DFT results

Task: estimate the transition-state theory on r2SCAN+rVV10 result for the reaction [C5H7O2]* + TiCl4 → Cl* + [C5H7O2]TiCl3* at a full inhibitor layer of acetylacetone (enol) (bound by Hacac → C5H7O2* + ½ H2; 3.4 per nm²) on bare TiN(100) (1.78 nm² cell, gas at 10 Pa) (remark: not checked against measurements; from a constrained structure, not a true saddle; in the adsorbed product the ligand only bridges to the surface; other bonds change too; the adsorbed precursor is ionized, so this holds only at about one per cell; the product can fall back, so it assumes a further step that takes 1 s; the top may be a constrained point on the way into the layer; with estimated vibrations).
Answer: log10(net TOF / s⁻¹) at 150 °C, without competing reactions -8.9, log10(net TOF / s⁻¹) at 250 °C, without competing reactions -7.4 and log10(net TOF / s⁻¹) at 350 °C, without competing reactions -7.8

Task: estimate the transition-state theory on rev-vdW-DF2//r2SCAN+rVV10 result for the reaction Ru(chd)(CO)3 → Ru(chd)(CO)2* + CO* (Ru(chd)(CO)3 = tricarbonyl(1,3-cyclohexadiene)ruthenium) at a full inhibitor layer of butanal (bound by butanal → C4H7O* + ½ H2; 3.8 per nm²) on bare Ru(0001) surface (10 Pa gas pressure, 1.57 nm² cell) (remark: not checked against measurements; a product has no bond to the surface, and might desorb; an unconfirmed saddle; with estimated vibrations).
Answer: log10(net TOF / s⁻¹) at 150 °C, without competing reactions -12.2, log10(net TOF / s⁻¹) at 250 °C, without competing reactions -10.6 and log10(net TOF / s⁻¹) at 350 °C, without competing reactions -10.2

Q: What does transition-state theory on ωB97M-V//r2SCAN+rVV10 give for the reaction C2H3O2* + H2O → AcOH + OH* at a full inhibitor layer of acetic acid (bound by AcOH + OH* → C2H3O2* + H2O; 3.4 per nm²) on amorphous SiO₂ with 4.1 OH/nm² (10 Pa gas pressure, 1.45 nm² cell) (remark: r2SCAN+rVV10 missed its lab check on layers' densities and losses; one patch of a glass that a learned potential made; the loss may only thin the layer; the saddle covers only part of the step; the slab has a lower form)?
A: The log10(net TOF / s⁻¹) at 150 °C, without competing reactions is -1.1, the log10(net TOF / s⁻¹) at 250 °C, without competing reactions is -0.9, the log10(net TOF / s⁻¹) at 350 °C, without competing reactions is -0.7 and the log10(net TOF / s⁻¹) at 450 °C, without competing reactions is -0.6.

Q: What does transition-state theory on r2SCAN+rVV10 give for the reaction nPrCOOH → C4H7O* + O* + H* (in which further bonds part too; nPrCOOH = butanoic acid) on bare W(110) surface (10 Pa gas pressure, 1.13 nm² cell) (remark: this method missed its lab check on sticking probabilities; other bonds change too; the adsorbed molecule has a nearly broken bond; with estimated vibrations)?
A: The log10(net TOF / s⁻¹) at 150 °C, without competing reactions is 4.4, the log10(net TOF / s⁻¹) at 250 °C, without competing reactions is 4.4, the log10(net TOF / s⁻¹) at 350 °C, without competing reactions is 4.4 and the log10(net TOF / s⁻¹) at 450 °C, without competing reactions is 4.3.

Task: estimate the transition-state theory on optB88-vdW//r2SCAN+rVV10 result for the reaction [C5H7O2]* + Mo(C6H6)2 → [C5H7O2]Mo(C6H6)* + C6H6 at a full inhibitor layer of acetylacetone (enol) (bound by Hacac → C5H7O2* + ½ H2; 3.3 per nm²), less one molecule per cell, on bare Mo(110) (1.54 nm² cell, gas at 10 Pa) (remark: not checked against measurements; a structure isn't fully relaxed; from a constrained structure, not a true saddle; other bonds change too; the constraint may raise the top; with estimated vibrations).
Answer: log10(net TOF / s⁻¹) at 150 °C, without competing reactions -17.1, log10(net TOF / s⁻¹) at 250 °C, without competing reactions -14.0 and log10(net TOF / s⁻¹) at 350 °C, without competing reactions -11.9

Task: estimate the transition-state theory on optB88-vdW//r2SCAN+rVV10 result for the reaction O-H* + Hf(OtBu)4 → O-Hf(OtBu)3* + tBuOH (Hf(OtBu)4 = tetrakis(tert-butoxo)hafnium) at a full inhibitor layer of butylphosphonic acid (bound by BuPO3H2 + OH* → PC4H10O3* + H2O; 3.3 per nm²) on amorphous HfO2 with 6.7 OH per nm² (1.19 nm² cell, gas at 10 Pa) (remark: not checked against measurements; crowded by its periodic images; from a constrained structure, not a true saddle; one patch of a glass that a learned potential made; other bonds change too; the final products' energy is unknown; with estimated vibrations).
Answer: log10(net TOF / s⁻¹) at 150 °C, without competing reactions -76.3, log10(net TOF / s⁻¹) at 250 °C, without competing reactions -63.3 and log10(net TOF / s⁻¹) at 350 °C, without competing reactions -54.4

Q: What does transition-state theory on rev-vdW-DF2//r2SCAN+rVV10 give for the reaction Ru(tmm)(CO)3 → Ru(tmm)(CO)2* + CO (Ru(tmm)(CO)3 = tricarbonyl(trimethylenemethane)ruthenium) at a full inhibitor layer of CF3COOH (bound by CF3COOH + NH2* → C2O2F3* + NH3; 3.4 per nm²) on amorphous Si3N4 with 4.3 NH2 and 4.3 NH per nm² (1.16 nm² cell, gas at 10 Pa) (remark: not checked against measurements; its edge-sharing tetrahedra may be unusually reactive; one patch of a glass that a learned potential made; the slab has a lower form; with estimated vibrations)?
A: The log10(net TOF / s⁻¹) at 150 °C, without competing reactions is -24.6, the log10(net TOF / s⁻¹) at 250 °C, without competing reactions is -19.9 and the log10(net TOF / s⁻¹) at 350 °C, without competing reactions is -16.7.

Q: What does transition-state theory on rev-vdW-DF2//r2SCAN+rVV10 give for the reaction O-[C3H9Si]* + Ti(NMe2)4 → O-Ti(NMe2)3* + [C3H9Si]NMe2 (Ti(NMe2)4 = tetrakis(dimethylamido)titanium) at a full inhibitor layer of (dimethylamino)trimethylsilane (bound by SiMe3(NMe2) + H* → SiC3H9* + C2H7N; 3.4 per nm²), less one molecule per cell, on amorphous TiO2 with 4.1 OH per nm² (1.46 nm² cell, gas at 10 Pa) (remark: not checked against measurements; one patch of a glass that a learned potential made; with estimated vibrations)?
A: The log10(net TOF / s⁻¹) at 150 °C, without competing reactions is -23.8, the log10(net TOF / s⁻¹) at 250 °C, without competing reactions is -20.1 and the log10(net TOF / s⁻¹) at 350 °C, without competing reactions is -17.6.

Q: What does transition-state theory on rev-vdW-DF2//r2SCAN+rVV10 give for the reaction Hf(NMe2)4 → C8H23HfN4* + H* (by C-H scission; Hf(NMe2)4 = tetrakis(dimethylamido)hafnium) at a full inhibitor layer of (dimethylamino)trimethylsilane (bound by SiMe3(NMe2) → SiC5H14N* + ½ H2; 2.0 per nm²), less one molecule per cell, on bare Co(0001) surface (10 Pa gas pressure, 1.47 nm² cell) (remark: not checked against measurements; an unconfirmed saddle; assumes that the H is carried off; with estimated vibrations)?
A: The log10(net TOF / s⁻¹) at 150 °C, without competing reactions is -1.4, the log10(net TOF / s⁻¹) at 250 °C, without competing reactions is -2.2 and the log10(net TOF / s⁻¹) at 350 °C, without competing reactions is -2.7.

Q: What does transition-state theory on r2SCAN+rVV10 give for the reaction [C4H8O]H* + HfCl4 → [C4H8O]HfCl3* + HCl at a full inhibitor layer of butanal (bound by butanal + H* → C4H9O*; 3.0 per nm²), less one molecule per cell, on hydroxylated m-ZrO₂(1̄11) surface (4.5 bridging OH/nm²) (10 Pa gas pressure, 1.33 nm² cell) (remark: not checked against measurements; an unconfirmed saddle; with estimated vibrations)?
A: The log10(net TOF / s⁻¹) at 150 °C, without competing reactions is -15.5, the log10(net TOF / s⁻¹) at 250 °C, without competing reactions is -10.1 and the log10(net TOF / s⁻¹) at 350 °C, without competing reactions is -6.3.

Q: What does transition-state theory on r2SCAN+rVV10 give for the reaction O-H* + MoOF4 → O-MoF4(OH)* on Cu₂O(100) with 5.6 bridging OH per 100 Å² (model for the native oxide on copper) (10 Pa gas pressure, 1.43 nm² cell) (remark: this method missed its lab check on sticking probabilities; an electron probably moves on adsorption; the product can fall back, so it assumes a further step that takes 1 s; with estimated vibrations)?
A: The log10(net TOF / s⁻¹) at 150 °C, without competing reactions is -4.1, the log10(net TOF / s⁻¹) at 250 °C, without competing reactions is -3.3, the log10(net TOF / s⁻¹) at 350 °C, without competing reactions is -2.9 and the log10(net TOF / s⁻¹) at 450 °C, without competing reactions is -3.7.

Task: estimate the transition-state theory on rev-vdW-DF2//r2SCAN+rVV10 result for the reaction Si(nPr)(OMe)3 → Si(nPr)(OMe)2* + OMe* (Si(nPr)(OMe)3 = trimethoxy(propyl)silane) on bare Pt(111) (1.07 nm² cell, gas at 10 Pa) (remark: this method missed its lab check on sticking probabilities; its electronic state is in doubt; the product can fall back, so it assumes a further step that takes 1 s).
Answer: log10(net TOF / s⁻¹) at 150 °C, without competing reactions -11.9, log10(net TOF / s⁻¹) at 250 °C, without competing reactions -12.8, log10(net TOF / s⁻¹) at 350 °C, without competing reactions -13.4 and log10(net TOF / s⁻¹) at 450 °C, without competing reactions -13.8

Q: What does transition-state theory on ωB97M-V//r2SCAN+rVV10 give for the reaction O-H* + Ru(EtCp)2 → O-Ru(EtCp)* + EtCpH (Ru(EtCp)2 = bis(ethylcyclopentadienyl)ruthenium) at a full inhibitor layer of acetic acid (bound by AcOH + OH* → C2H3O2* + H2O; 3.9 per nm²), less one molecule per cell, on amorphous Ta2O5 with 4.7 OH per nm² (1.27 nm² cell, gas at 10 Pa) (remark: not checked against measurements; no saddle was found; one patch of a glass that a learned potential made; other bonds change too; the products lie above the transition state; the slab has a lower form; with estimated vibrations)?
A: The log10(net TOF / s⁻¹) at 150 °C, without competing reactions is -15.5, the log10(net TOF / s⁻¹) at 250 °C, without competing reactions is -9.2 and the log10(net TOF / s⁻¹) at 350 °C, without competing reactions is -6.8.

Task: estimate the transition-state theory on optB88-vdW//r2SCAN+rVV10 result for the reaction OctPO3H2 → C8H18O3P* + H* (by O-H scission; OctPO3H2 = octylphosphonic acid) on bare Cu(111) (1.48 nm² cell, gas at 10 Pa) (remark: r2SCAN+rVV10 missed its lab check on sticking probabilities; assumes that the H is carried off; crowded by its periodic images).
Answer: log10(net TOF / s⁻¹) at 150 °C, without competing reactions 4.3, log10(net TOF / s⁻¹) at 250 °C, without competing reactions 4.2, log10(net TOF / s⁻¹) at 350 °C, without competing reactions 4.2 and log10(net TOF / s⁻¹) at 450 °C, without competing reactions 4.1

Q: What does transition-state theory on HSE06-D3(BJ)//r2SCAN+rVV10 give for the reaction O-H* + MoCl5 → O-MoCl4* + HCl at a full inhibitor layer of dichlorodimethylsilane (bound by SiMe2Cl2 + H* → SiC2H6Cl* + HCl; 3.6 per nm²), less one molecule per cell, on amorphous Al2O3 with 7.2 OH per nm² (1.11 nm² cell, gas at 10 Pa) (remark: not checked against measurements; one patch of a glass that a learned potential made; the slab has a lower form; with estimated vibrations)?
A: The log10(net TOF / s⁻¹) at 250 °C, without competing reactions is -4.4, the log10(net TOF / s⁻¹) at 400 °C, without competing reactions is -3.6 and the log10(net TOF / s⁻¹) at 550 °C, without competing reactions is -3.1.

Task: estimate the transition-state theory on r2SCAN+rVV10 result for the reaction O-H* + Hf(NMe2)4 → O-Hf(NMe2)3* + HNMe2 (Hf(NMe2)4 = tetrakis(dimethylamido)hafnium) at a full inhibitor layer of butanethiol (bound by BuSH + OH* → C4H9S* + H2O; 4.1 per nm²), less one molecule per cell, on a-MoO₃ surface (4.1 OH nm⁻²) representing the native oxide of molybdenum (10 Pa gas pressure, 1.46 nm² cell) (remark: not checked against measurements; an upper limit; one patch of a glass that a learned potential made; with estimated vibrations).
Answer: log10(net TOF / s⁻¹) at 150 °C, without competing reactions 4.1, log10(net TOF / s⁻¹) at 250 °C, without competing reactions 4.1 and log10(net TOF / s⁻¹) at 350 °C, without competing reactions 4.0

Q: What does transition-state theory on rev-vdW-DF2//r2SCAN+rVV10 give for the reaction BuSH → SBu* + H* (by S-H scission, opening one of the surface's Si-Si bonds; BuSH = butanethiol) on Si(100)-(2×1):H with one H per dimer atom (10 Pa gas pressure, 1.18 nm² cell) (remark: this method missed its lab check on sticking probabilities)?
A: The log10(net TOF / s⁻¹) at 150 °C, without competing reactions is -11.8, the log10(net TOF / s⁻¹) at 250 °C, without competing reactions is -9.6, the log10(net TOF / s⁻¹) at 350 °C, without competing reactions is -8.2 and the log10(net TOF / s⁻¹) at 450 °C, without competing reactions is -8.0.

Task: estimate the transition-state theory on optB88-vdW//r2SCAN+rVV10 result for the reaction [C4H9S]* + Ru(EtCp)2 → EtCp* + [C4H9S]Ru(EtCp) (Ru(EtCp)2 = bis(ethylcyclopentadienyl)ruthenium) at a full inhibitor layer of butanethiol (bound by BuSH + OH* → C4H9S* + H2O; 5.2 per nm²), less one molecule per cell, on amorphous InGaZnO₄ with 6.9 OH/nm² (10 Pa gas pressure, 1.16 nm² cell) (remark: not checked against measurements; a lower path may exist; from a constrained structure, not a true saddle; one patch of a glass that a learned potential made; the final products' energy is unknown; the slab has a lower form; with estimated vibrations).
Answer: log10(net TOF / s⁻¹) at 150 °C, without competing reactions -43.0, log10(net TOF / s⁻¹) at 250 °C, without competing reactions -35.1 and log10(net TOF / s⁻¹) at 350 °C, without competing reactions -29.7

Task: estimate the transition-state theory on r2SCAN+rVV10 result for the reaction O-H* + Hf(OtBu)4 → O-Hf(OtBu)3* + tBuOH (Hf(OtBu)4 = tetrakis(tert-butoxo)hafnium) on OH-terminated a-WO₃ (4.1 OH/nm²) as a model for tungsten native oxide (10 Pa gas pressure, 1.46 nm² cell) (remark: this method missed its lab check on sticking probabilities; an upper limit; no saddle was found; one patch of a glass that a learned potential made).
Answer: log10(net TOF / s⁻¹) at 150 °C, without competing reactions 4.1, log10(net TOF / s⁻¹) at 250 °C, without competing reactions 4.0, log10(net TOF / s⁻¹) at 350 °C, without competing reactions 4.0 and log10(net TOF / s⁻¹) at 450 °C, without competing reactions 4.0